formula & symmetry & method & result \\
\hline
Na3La2(BO3)3 & Amm2 & DFT (r2SCAN) & band-gap shift per unit pressure 39.4 meV/GPa; computed derivative of the band gap with respect to ln V -3.33 eV; computed volume deformation potential of the minimum direct band gap -3.33 eV; bulk modulus B 84.4 GPa \\
orthorhombic barium triselenide & P2_12_12 & r2SCAN+rVV10 & bulk modulus B 31 GPa \\